DFT results

1. C16H12Cl4N2 (P21/c): HSE calculated minimum vertical gap between the valence and conduction bands 3.11 eV, calculated Eg (with SOC) 3.00 eV